Simulation summary

cubic PtAg3 (space group Pm-3m)
functional: DFT (r2SCAN)
V/N: 17 A^3/atom